Simulation summary

At the HSE06 ΔSCF on r2SCAN geometries level, C on N's site next to a vacancy of N in β-Si3N4 in P63/m (charge +2, on the N site with 3 Si at 1.73 Å and the N site with 3 Si at 1.73 to 1.74 Å, atom: N with 3 Si at 1.66 to 1.77 Å, 2.8 Å from the defect) (remark: such values missed their lab check) shows a N 1s BE shift referenced to the same crystallographic site in the pristine host of 1.78 eV and a N 1s core-level binding energy shift relative to the average over N sites in the perfect crystal of 1.88 eV.
According to r2SCAN+rVV10, the polar Pca2₁ phase of ZrO2 with 6.25 cat.% In and compensating vacancies on 1.56% of O sites ((111) film, +2% epitaxial strain, one Zr30In2O63 SQS supercell) (remark: not checked against measurements) has a cell parameter a of 5.322 Å, a lattice parameter b of 5.110 Å and a unit-cell edge c of 5.123 Å.
According to LDA, tetragonal (P42/nmc) ZrO2 with N on 1.56% of the anion sites and F on 1.56% of the anion sites (σ = 0, Zr32O62NF supercell) (remark: not checked against measurements) has an average high-frequency dielectric constant ε∞ of 5.62.
At the PBEsol level, Lu-doped wurtzite AlN with Lu on 4.17% of cation sites (zero pressure, one Al46Lu2N48 SQS, single-domain state) (remark: not checked against measurements) shows an elastic tensor component C11 of 359 GPa, an elastic tensor component C12 of 136 GPa, an elastic tensor component C13 of 112 GPa, an elastic tensor component C33 of 329 GPa and an elastic tensor component C44 of 106 GPa.